DFT results

## Y-Ag-Zn compound Y2AgZn16 (R3m)
r2SCAN meta-GGA results
computed band gap: 0.00 eV